formula	system	method	remark	EA [eV]
SnGeSe2	ultrathin sheet, +1.6% in-plane uniaxial strain perpendicular to the shortest lattice vector	hybrid DFT (HSE06)	doubtful	3.2
PbSe	sheet, +2% biaxial strain in its plane	PW91	-	3.4